Within r2SCAN+rVV10, RbNpS2 (space group P63/mmc) is found to have a magnetic moment of 1.0 μB/atom.
VZnCsCl₆ (space group C2) was studied in r2SCAN+U+rVV10, where its magnetic moment equals 0.0 μB/atom.
HfTi4Se8 (space group R-3m) was studied in r²SCAN, where its magnetic moment equals 0.1 μB/atom.
NiMnP₂O₈ (space group R3) was studied in r2SCAN+U, where its magnetic moment equals 0.1 μB/atom.
Within r²SCAN, In₃PdBa₄ (space group Pmm2) is found to have a magnetic moment of 0.1 μB/atom.
V₂CuTe₄ (space group Fd3̄m) was studied in r2SCAN+rVV10, where its magnetic moment equals 0.5 μB/atom.
Within r²SCAN, Zn₃Fe₅ (space group Pmm2) is found to have a magnetic moment of 1.7 μB/atom.
InMg₂₃Ba₆ (space group Fm3̄m) was studied in r²SCAN, where its magnetic moment equals 0.1 μB/atom.
FeLaN₃ (space group P2₁/m) was studied in r²SCAN, where its magnetic moment equals 0.0 μB/atom.
VZr₃Se₈ (space group C2/m) was studied in r2SCAN+rVV10, where its magnetic moment equals 0.0 μB/atom.
FeNiLa₂O₆ (space group C2/m) was studied in r2SCAN+U, where its magnetic moment equals 0.6 μB/atom.
Np₂Ba₃N₆ (space group I4/mmm) was studied in r²SCAN, where its magnetic moment equals 0.0 μB/atom.
Within r²SCAN, FeCoRuGa (space group F-43m) is found to have a magnetic moment of 1.2 μB/atom.
PdNaH₂F₈ (space group P1̄) was studied in r2SCAN+rVV10, where its magnetic moment equals 0.1 μB/atom.
PuFrF₆ (space group R3̄) was studied in r2SCAN+U, where its magnetic moment equals 0.4 μB/atom.
Within r²SCAN, SnNi₁₄Sb (space group P4/mmm) is found to have a magnetic moment of 0.0 μB/atom.
RhCu₂F₆ (space group Pnnm) was studied in r²SCAN, where its magnetic moment equals 0.1 μB/atom.
Within r²SCAN, Sn₂Al₃CoLa₃ (space group P6̄2m) is found to have a magnetic moment of 0.0 μB/atom.
Within r²SCAN, IrCoSc (space group Imma) is found to have a magnetic moment of 0.6 μB/atom.
Within r2SCAN+U, PaMnCd₂O₆ (space group P1̄) is found to have a magnetic moment of 0.0 μB/atom.
Within r2SCAN+U+rVV10, RhCoRbCl₆ (space group C2) is found to have a magnetic moment of 0.3 μB/atom.
Within r2SCAN+rVV10, HfCe₂Cs₂Se₆ (space group C2/m) is found to have a magnetic moment of 0.0 μB/atom.
Within r2SCAN+U, FeAcSbO₆ (space group P3̄1c) is found to have a magnetic moment of 0.4 μB/atom.
La3YSb2 (space group Ibam) was studied in r2SCAN+rVV10, where its magnetic moment equals 0.2 μB/atom.